Simulation summary

Within LAK on r2SCAN geometries, an O atom (bonded to 2 In and 1 Ga; 3.01 Å from the defect) at an O vacancy holding one H (charge -1; as H on metal; the missing O was bonded to 2 In, 1 Ga and 1 Zn; nearest metals Zn at 1.6 Å, In at 2.0 Å, In at 2.7 Å, Ga at 3.3 Å and Zn at 3.4 Å) in InGaZnO4 (amorphous, low density, 5.53 g/cm³) (remark: such values missed their lab check; a learned potential made the glass; metals trap two of the electrons, and in HSE06 such forms are almost never as stable as charge +1; includes a lasting rearrangement of the glass) is found to have a ¹⁷O quadrupolar coupling constant C_Q of 3.70 MHz.